Computed values

tau-manganese aluminum | r2SCAN+rVV10 | magnetization M: 1.34 μ_B/atom
FeNi2Te4 (space group C2/m) | CHGNet 0.3.0 (machine-learned potential) (remark: without LO-TO splitting) | top zone-centre optical mode: 199 cm^-1
AgPt5 (space group P4/mmm, #123) | GGA-PBEsol | ρ × λ parallel to the c axis: 11.24 10⁻¹⁶ Ω m²
A15 V3Pt, +2.4% (001) biaxial strain | HSE06 hybrid DFT (remark: without LO-TO splitting) | top zone-centre optical mode: 293 cm^-1
Ba2HfS2Se2 (space group I4/mmm, #139) | SG4 (remark: without LO-TO splitting) | top zone-centre optical mode: 363 cm^-1
ordered Zr0.5Hf0.5Ru (space group Fm-3m, #225), with the lattice vectors of ZrNbRu2 | AM05 | density of states N(E) averaged over approximately EF ± 0.2 eV: 0.224 states/eV per atom | average vF: 5.066 10⁵ m/s
Na2KPS4 (space group I-42m, #121) | HSE06 hybrid DFT | calculated min. direct gap: 3.763 eV | reciprocal of the direction-averaged inverse hole effective mass: 1.566 m_e
Cu2ScAlO4 (space group R-3m, #166), superlattice with a 2 + 2 repeat | r2SCAN meta-GGA | mass density: 4.805 g/cm³ | average nearest-neighbor distance: 1.889 Å | a: 3.031 Å | c-axis lattice parameter: 68.54 Å | mean Al–neighbor distance (6 nearest neighbors): 1.974 Å | mean Sc–neighbor distance (6 nearest neighbors): 2.070 Å